DFT results

compound & space group & system & method & result \\
\hline
Sc2YGe4 & Immm, #71 & - & DFT-LDA & density of states N(E) averaged over approximately E_F ± 0.2 eV 0.405 states/eV per atom \\
C6Br3I3 & C2/c & - & r²SCAN+D3(BJ) & calculated smallest valence-to-conduction band gap at the same k-point 1.520 eV \\
Fe2Pt & C2/m & - & DFT-LDA & cell volume per atom 12.3 Å^3/atom \\
AlIn5P2As4 & P4mm, #99 & ε = +2% along [110], all other strain components zero & DFT (r2SCAN) & density of states N(E) averaged over approximately E_F ± 0.4 eV 0.425 states/eV per atom \\